First-principles data

1. bare (110) face of tungsten, (cyclopentadienyl)tris(dimethylamido)hafnium adsorbed on a full inhibitor layer of butanethiol (bound by BuSH → C4H9* + S* + ½ H2; 2.7 per nm²), less one molecule per cell,, A = 1.48 nm² per cell: rev-vdW-DF2//r2SCAN+rVV10 (remark: not checked against measurements) molecular adsorption energy (negative if bound) -1.12 eV
2. amorphous Al₂O₃ surface bearing 7.2 OH groups per nm², HfCl4 adsorbed on a full inhibitor layer of ethanol (bound by EtOH + OH* → C2H5O* + H2O; 5.4 per nm²), A = 1.11 nm² per cell: r2SCAN+rVV10 (remark: not checked against measurements; one patch of a glass that a learned potential made; the slab has a lower form) molecular adsorption energy (negative if bound) -0.97 eV
3. amorphous SiO₂ surface bearing 4.1 OH groups per nm², Mo(CO)6 adsorbed on a full inhibitor layer of methanesulfonic acid (bound by MeSO3H + OH* → CH3SO3* + H2O; 3.4 per nm²), less one molecule per cell,, A = 1.45 nm² per cell: r2SCAN+rVV10 (remark: not checked against measurements; one patch of a glass that a learned potential made; the slab has a lower form) molecular adsorption energy (negative if bound) -0.88 eV
4. amorphous Si₃N₄ surface with 4.3 NH₂ nm⁻² and 4.3 NH nm⁻², bis(cyclopentadienyl)dihydridomolybdenum adsorbed, A = 1.16 nm² per cell: HSE06-D3(BJ)//r2SCAN+rVV10 (remark: not checked against measurements; one patch of a glass that a learned potential made; the slab has a lower form) molecular adsorption energy (negative if bound) -0.99 eV
5. clean (100) surface of TiN, tricarbonyl(trimethylenemethane)ruthenium adsorbed on a full inhibitor layer of butanethiol (bound by BuSH → C4H9S* + ½ H2; 5.6 per nm²), A = 1.78 nm² per cell: rev-vdW-DF2//r2SCAN+rVV10 (remark: not checked against measurements; its electronic state is in doubt; the reference layer relaxed to a lower form) molecular adsorption energy (negative if bound) -0.25 eV
6. bare (0001) face of ruthenium, (cyclopentadienyl)tris(dimethylamido)hafnium adsorbed, A = 1.01 nm² per cell: rev-vdW-DF2//r2SCAN+rVV10 (remark: this method missed its lab check on desorption; crowded by its periodic images) molecular adsorption energy (negative if bound) -2.71 eV
7. pristine amorphous HfO₂, MoOCl4 adsorbed, A = 1.19 nm² per cell: ωB97M-V//r2SCAN+rVV10 (remark: not checked against measurements; one patch of a glass that a learned potential made; the adsorbed molecule has a nearly broken bond) molecular adsorption energy (negative if bound) -2.96 eV
8. bare (111) face of copper, HfCl4 adsorbed on a full inhibitor layer of 2,2,6,6-tetramethyl-3,5-heptanedione (enol) (bound by Hthd → C11H19O2* + ½ H2; 1.3 per nm²), A = 1.48 nm² per cell: r2SCAN+rVV10 (remark: not checked against measurements; the inhibitors move aside, over an unknown barrier) molecular adsorption energy (negative if bound) -0.55 eV